hybrid DFT (HSE06) predicts that oxygen vacancy near the Si4O5N2/Si(001) interface (in a-Si4O5N2 0.6 Å from interface 1, at a site bound to 2 Si, Fermi energy at the Si valence-band edge, against the isolated O2 molecule) (remark: one site in one model; not checked against measurements) has a formation energy (q = +2) of 6.44 eV, a formation energy (q = +1) of 6.35 eV, a formation energy (q = 0) of 5.72 eV, a formation energy (q = -1) of 7.34 eV and a formation energy (q = -2) of 9.28 eV. optB88-vdW//rev-vdW-DF2 predicts that Ta(CH2)(CH3) surface species on a TaSi2(10-12) slab with silicon termination (remark: the same calculation in rev-vdW-DF2 missed its lab check) has a formation energy relative to Ta(s), CH4(g) and H2(g) of 0.99 eV. r2SCAN+rVV10//rev-vdW-DF2 gives the SiH2F/Mo(110) adsorption system (remark: the same calculation in rev-vdW-DF2 missed its lab check) a ΔE_f (vs. HF(g), SiH4(g), H2(g)) of -3.57 eV. optB88-vdW//rev-vdW-DF2 gives Al(N(CH3)2)2Cp adsorbed on the Al/Rh-terminated RhAl(110) surface (remark: the same calculation in rev-vdW-DF2 missed its lab check; some starts fell apart, so it may be short-lived) a ΔE_f (reference: Al(N(CH3)2)2Cp gas) of -2.71 eV and a formation energy ΔE_f with respect to solid aluminum and gaseous CH4, NH3 and H2 of 6.21 eV.